Calculated properties

formula; space group; system; method; result
GeSe2; I-42d; carriers: holes; HSE06 with spin-orbit coupling where it matters, at 300 K; density of states effective mass of holes calculated with the HSE06 hybrid functional 0.72 m_0
chalcopyrite AgAlTe2; -; carriers: holes; HSE06 with spin-orbit coupling where it matters, at 300 K; density of states effective mass of holes calculated with the HSE06 hybrid functional 0.47 m_0
calcite-type ScBO3; R-3c; carriers: holes; HSE06 with spin-orbit coupling where it matters, at 300 K; density of states effective mass of holes calculated with the HSE06 hybrid functional 10.51 m_0
K2SnP2S6; #147; -; HSE06 with spin-orbit coupling where it matters, at 300 K; "density of states effective mass of holes calculated with the HSE06 hybrid functional 3.20 m_0; electron density-of-states effective mass (HSE06) 0.36 m_0"
Ca4HfN4; P-1; -; DFT-HSE06; "density of states effective mass of holes calculated with the HSE06 hybrid functional 2.92 m_0; HSE06 hole complexity factor 1.2; minimum effective mass of holes over all directions at the HSE06 level 1.45 m_0; HSE06 hole effective mass along the heaviest direction 8.75 m_0; min[E_VB1(k) − E_VB2(k)] for the top two valence bands near the VBM (HSE06) 0.10 eV; assured HSE06 complexity factor for holes 1.2"
Mg2AuTaO6; #11; -; HSE06 with spin-orbit coupling where it matters, at 300 K; density of states effective mass of holes calculated with the HSE06 hybrid functional 1.32 m_0
BeCdSn2P4; #82; -; HSE06 with spin-orbit coupling where it matters, at 300 K; density of states effective mass of holes calculated with the HSE06 hybrid functional 0.47 m_0
Cu6SnMoS8; F-43m; -; HSE06 with spin-orbit coupling where it matters, at 300 K; density of states effective mass of holes calculated with the HSE06 hybrid functional 2.21 m_0